{"formula": "rhombohedral barium titanium oxide", "case": "ε_biax = -1% in the (0001) plane", "xc": "DFT-HSE06", "calculated smallest direct gap [eV]": 4.378, "experiment": "unstrained BaTiO3 (tetragonal, P4mm): smallest direct gap = 3.13 eV (single crystal, 298 K, from k^2 extrapolation, optical absorption edge)"}
{"formula": "Si2CGe", "sg": "P-4m2", "xc": "DFT-r2SCAN", "ΔHf [eV per atom]": 0.29}
{"formula": "InSb (indium(III) antimonide)", "sg": "P4/mmm", "xc": "r2SCAN+rVV10", "remark": "doubtful", "density of electronic states g(E) within roughly 0.2 eV on either side of the Fermi level [states/eV per atom]": 0.485, "average electron speed at the Fermi level [10⁵ m/s]": 11.09}
{"formula": "Ni2PdCoGe4", "sg": "Pm", "xc": "DFT-PBEsol", "cell volume per atom [Å3/atom]": 13.7}
{"formula": "PtNiGeSi", "sg": "Pm", "xc": "DFT-PBE", "cell volume per atom [Å3/atom]": 14.5}
{"formula": "Al2MnReSi2", "sg": "P-4m2", "xc": "PET-OMat-S (machine-learned potential)", "remark": "not the ground state", "G_VRH [GPa]": 61.96, "Young's modulus (Voigt–Reuss–Hill average) [GPa]": 162.1, "elastic stiffness c11 [GPa]": 223.0, "elastic stiffness c12 [GPa]": 83.52, "elastic stiffness c13 [GPa]": 91.86, "elastic stiffness c33 [GPa]": 296.8}
{"formula": "In3Au2Pd", "sg": "R3m", "case": "ε_biax = +1% in the (0001) plane", "xc": "PET-MAD-S 1.6 (machine-learned potential)", "cell volume per atom [Å3/atom]": 22.3}
{"formula": "ZrTiO4", "sg": "P-4m2", "xc": "TPSS", "ΔHf [eV per atom]": -3.16, "experiment": "ZrTiO4 (Pbcn): formation enthalpy = -2024.1 kJ/mol (298 K)"}
{"formula": "CrHfN2", "sg": "P-3m1", "xc": "DFT-r2SCAN", "net spin moment [Bohr magnetons per atom]": 0.61}
{"formula": "AlInPSb", "sg": "Pmm2", "case": "-3% strain along [001], no Poisson relaxation", "xc": "DFT (LDA)", "calculated bandgap [eV]": 0.39}
{"formula": "Mg2Na2CS", "sg": "P4mm", "xc": "DFT (LDA)", "ΔHf [eV per atom]": -0.12}
{"formula": "CdAg2", "sg": "I4/mmm", "xc": "WC", "density of electronic states g(E) within roughly 0.2 eV on either side of the Fermi level [states/eV per atom]": 0.285}